First-principles data

r2SCAN run on VRhZn (P4/nmm), -1% equibiaxial strain in (001) finished: cell parameter a = 2.943 Å, unit cell dimension c = 9.211 Å, calculated density = 9.124 g/cm^3, mean nearest-neighbour distance = 2.561 Å, minimum first-shell coordination distance d_min of Zn = 2.603 Å, distance from Zn to its farthest first-shell neighbor = 3.165 Å
HSE06 run on FeAsTe (P2_1/c) finished: cell parameter a = 6.154 Å, lattice parameter b = 6.108 Å, unit cell dimension c = 6.180 Å, calculated density = 8.119 g/cm^3, mean nearest-neighbour distance = 2.392 Å, cell angle beta (conventional cell) = 114.5 degrees; vs observed: density 7.98 g/cm³ (arsenopyrite type, 298 K, X-ray density)
HSE06 run on ZnCd5S4Te2 (P1) finished: cell parameter a = 7.354 Å, lattice parameter b = 7.355 Å, unit cell dimension c = 7.390 Å, calculated density = 5.112 g/cm^3, mean nearest-neighbour distance = 2.525 Å
r2SCAN run on Mg2ScAg3 (P4/mmm) finished: cell parameter a = 3.318 Å, unit cell dimension c = 10.19 Å, calculated density = 6.173 g/cm^3, mean nearest-neighbour distance = 2.881 Å, Mg–neighbour distance averaged over the 14 closest atoms = 3.073 Å
r2SCAN run on Cd3Zn3S4Te2 (P3m1) finished: cell parameter a = 4.159 Å, unit cell dimension c = 20.34 Å, calculated density = 4.997 g/cm^3, mean nearest-neighbour distance = 2.443 Å
r2SCAN run on AgCuBi (F-43m) finished: cell parameter a = 6.313 Å, calculated density = 10.04 g/cm^3, mean nearest-neighbour distance = 2.734 Å, Bi–neighbour distance averaged over the 4 closest atoms = 2.734 Å
HSE06 run on tetragonal platinum(II) sulfide, -0.8% equibiaxial strain in (110) finished: cell parameter a = 3.517 Å, unit cell dimension c = 6.010 Å, calculated density = 10.15 g/cm^3, mean nearest-neighbour distance = 2.313 Å, minimum first-shell coordination distance d_min of Pt = 2.313 Å, distance from Pt to its farthest first-shell neighbor = 2.313 Å; vs observed: unstrained PtS (cooperite, P42/mmc): a = 3.47, c = 6.12 Å, density 10.254 g/cm³ (X-ray)
r2SCAN run on NiGe (nickel germanide) (P2_13) finished: cell parameter a = 4.672 Å, calculated density = 8.556 g/cm^3, mean nearest-neighbour distance = 2.423 Å
r2SCAN run on Ba2LuBiO6 (R-3) finished: cell parameter a = 6.038 Å, unit cell dimension c = 14.72 Å, calculated density = 8.086 g/cm^3, mean nearest-neighbour distance = 2.250 Å
r2SCAN run on ScIn2N3 (P-3m1), -2.25% equibiaxial strain in (0001) finished: cell parameter a = 3.201 Å, unit cell dimension c = 8.019 Å, calculated density = 7.387 g/cm^3, mean nearest-neighbour distance = 2.270 Å, minimum first-shell coordination distance d_min of N = 2.239 Å, distance from N to its farthest first-shell neighbor = 2.304 Å
rVV10 run on IBr (iodine monobromide) (P2_1/c), at 2 GPa finished: cell parameter a = 11.73 Å, lattice parameter b = 4.106 Å, unit cell dimension c = 12.76 Å, calculated density = 5.204 g/cm^3, mean nearest-neighbour distance = 2.697 Å, minimum first-shell coordination distance d_min of I = 2.626 Å; vs observed: IBr (orthorhombic, Cmc21) at ambient pressure: density 4.416 g/cm³ (279 K)
r2SCAN+D3(BJ) run on CSe (Pnma), at 0.5 GPa finished: cell parameter a = 7.859 Å, calculated density = 3.003 g/cm^3, mean nearest-neighbour distance = 1.667 Å, minimum first-shell coordination distance d_min of C = 1.667 Å, distance from C to its farthest first-shell neighbor = 1.667 Å, dilatation ΔV/V = -7.492 %